DFT results

Y2Pd3ZnSi4 [P-4m2]; mTASK; density of electronic states g(E) within roughly 0.4 eV on either side of the Fermi level 0.272 states/eV per atom
NaCl-type indium(III) arsenide; r2SCAN+SOC (remark: doubtful); density of electronic states g(E) within roughly 0.4 eV on either side of the Fermi level 0.524 states/eV per atom
LaNiGe2 [Pnma]; HSE; density of electronic states g(E) within roughly 0.4 eV on either side of the Fermi level 0.315 states/eV per atom
VMo3N4 [P-6m2], neutral missing N atom (next to 3 Mo and 3 V), supercell size: 32 atoms; r²SCAN; density of electronic states g(E) within roughly 0.4 eV on either side of the Fermi level 0.409 states/eV per atom
SrPt5 [P6/mmm]; GGA-PBEsol; density of electronic states g(E) within roughly 0.4 eV on either side of the Fermi level 0.680 states/eV per atom
TaIr2Co [Ama2]; MGGAC; density of electronic states g(E) within roughly 0.4 eV on either side of the Fermi level 0.556 states/eV per atom
TaW7 [P-4m2]; HSE; density of electronic states g(E) within roughly 0.4 eV on either side of the Fermi level 0.405 states/eV per atom
Sc4PtAu3 [Pmmm]; r2SCAN+rVV10; density of electronic states g(E) within roughly 0.4 eV on either side of the Fermi level 0.663 states/eV per atom